| crystal | experiment | method | bulk modulus B [GPa] |
|---|---|---|---|
| wurtzite AlP | AlP (F-43m): bulk modulus 95 GPa | r2SCAN+D3(BJ)-ATM | 93 |